Computed values

- KMgAs in P4/nmm: DFT (r2SCAN) formation energy -0.85 eV/atom
- SmCu2Ga2 in #139: DFT (r2SCAN) formation energy -0.49 eV/atom
- Ti$_{3}$Ga$_{2}$N in P4$_{1}$32: DFT (PBEsol) formation energy -1.02 eV/atom
- Th$_{2}$OsSb in P2$_{1}$/m: r2SCAN+rVV10 formation energy -0.69 eV/atom